Simulation summary

Q: What does ωB97X-D3(BJ) give for gaseous MoCp(CO)3⁺ (singlet, cation of: tricarbonyl(cyclopentadienyl)molybdenum)?
A: The length of the shortest bond between central Mo and ligand C is 2.005 Å, the largest Mo–C separation between centre and ligand is 2.371 Å, the min ∠C-Mo-C is 78 deg, the largest C–Mo–C bond angle is 116 deg, the min ∠(C–Mo–Cp) is 113 deg and the ∠(C–Mo–Cp)_max is 122 deg.

Task: estimate the ωB97X-D3(BJ) result for gaseous MoCpH(CO)3⁻ (doublet, rearranged, anion of: tricarbonyl(cyclopentadienyl)hydridomolybdenum).
Answer: d_min(Mo–C) 1.930 Å

Q: What does ωB97X-D3(BJ) give for gaseous MoCpCl2⁻ (triplet, anion of: dichloro(cyclopentadienyl)molybdenum)?
A: The length of the shortest bond between central Mo and ligand C is 2.206 Å, the largest Mo–C separation between centre and ligand is 2.303 Å, the length of the shortest bond between central Mo and ligand Cl is 2.392 Å, the largest Mo–Cl separation between centre and ligand is 2.415 Å, the Cl-Mo-Cl bond angle is 97 deg and the min ∠(Cl–Mo–Cp) is 130 deg.

Task: estimate the ωB97X-D3(BJ) result for gaseous MoCp(CO)3⁻ (singlet, anion of: tricarbonyl(cyclopentadienyl)molybdenum).
Answer: length of the shortest bond between central Mo and ligand C 1.932 Å, largest Mo–C separation between centre and ligand 2.388 Å, min ∠C-Mo-C 88 deg, largest C–Mo–C bond angle 89 deg, min ∠(C–Mo–Cp) 126 deg and ∠(C–Mo–Cp)_max 127 deg

Task: estimate the PBE0-D3(BJ) result for gaseous Mo(CO)5(py) (py: pyridine).
Answer: shortest Mo-C distance, centre to ligand 1.973 Å, longest center-to-ligand Mo-C distance 2.040 Å, Mo-N bond length (central atom to ligand) 2.294 Å, central Mo atomic charge from intrinsic atomic orbitals 0.25 e and q_Bader(Mo), central atom 1.35 e

Task: estimate the ωB97X-D3(BJ) result for gaseous MoCp2Br2⁻ (doublet, in loosely held pieces, anion of: dibromobis(cyclopentadienyl)molybdenum).
Answer: d_min(Mo–C) 2.256 Å and d_min(Mo–Br) 2.585 Å

Q: What does ωB97X-D3(BJ) give for gaseous Mo(PhEt)(CO)3⁺ (doublet, cation of: tricarbonyl(ethylbenzene)molybdenum)?
A: The length of the shortest bond between central Mo and ligand C is 2.026 Å, the largest Mo–C separation between centre and ligand is 2.407 Å, the min ∠C-Mo-C is 83 deg, the largest C–Mo–C bond angle is 96 deg, the smallest C-Mo-PhEt angle is 121 degrees and the largest C-Mo-PhEt angle is 129 degrees.

Q: What does ωB97X-D3(BJ) give for gaseous Mo(CO)4(PH3)⁺ (doublet, cation of: tetracarbonyl(phosphine)molybdenum)?
A: The length of the shortest bond between central Mo and ligand C is 2.000 Å, the largest Mo–C separation between centre and ligand is 2.103 Å, the Mo-P internuclear distance is 2.512 Å, the min ∠C-Mo-C is 86 deg, the largest C–Mo–C bond angle is 178 deg and the minimum C-Mo-P angle is 88 deg.

Q: What does ωB97X-D3(BJ) give for gaseous MoCp(CO)2(NO) (name: dicarbonyl(cyclopentadienyl)(nitrosyl)molybdenum)?
A: The length of the shortest bond between central Mo and ligand C is 1.993 Å, the largest Mo–C separation between centre and ligand is 2.385 Å, the Mo-N internuclear distance is 1.787 Å, the C-Mo-C bond angle is 90 deg, the angle between the Mo–C bond and the Mo–Cp centroid vector is 122 deg and the C–Mo–N angle is 91 deg.

Task: estimate the ωB97X-D3(BJ) result for gaseous MoCp(OH) (name: (cyclopentadienyl)(hydroxo)molybdenum).
Answer: length of the shortest bond between central Mo and ligand C 2.168 Å, largest Mo–C separation between centre and ligand 2.324 Å, Mo-O internuclear distance 1.877 Å and Cp–Mo–O bond angle 175 deg

Q: What does ωB97X-D3(BJ) give for gaseous Mo(iPrCp)2⁺ (quartet, cation of: bis(isopropylcyclopentadienyl)molybdenum)?
A: The length of the shortest bond between central Mo and ligand C is 2.314 Å, the largest Mo–C separation between centre and ligand is 2.329 Å and the iPrCp-Mo-iPrCp angle is 178 degrees.

Task: estimate the ωB97X-D3(BJ) result for gaseous MoCpBr2⁺ (triplet, cation of: dibromo(cyclopentadienyl)molybdenum).
Answer: length of the shortest bond between central Mo and ligand C 2.274 Å, largest Mo–C separation between centre and ligand 2.329 Å, Mo–Br interatomic distance (central atom to ligand) 2.352 Å, Br-Mo-Br bond angle 117 deg, min ∠(Br–Mo–Cp) 120 deg and ∠(Br–Mo–Cp)_max 123 deg